{"formula": "La2SrBaI10", "sg": "C2, #5", "xc": "DFT-PBEsol", "remark": "doubtful: the cell and its end members may not have kept one structure", "excess enthalpy over a mechanical mixture of C2/c BaLaI5 and C2/c SrLaI5 [meV/atom]": 0.822}